DFT results

We ran r²SCAN+rVV10 on rock-salt ScAs (Fm$\bar{3}$m) and found that its magnetization M is 0.0 μB per atom.